Calculated properties

| compound | space group | system | functional | bulk modulus [GPa] |
|---|---|---|---|---|
| monoclinic Y2ScAlN4 | P2/m | - | PET-MAD-S 1.6 (machine-learned potential) | 175 |
| cubic ScPd3 | Pm-3m | lattice parameters set to LaPd3 values | GGA-PBE | 58 |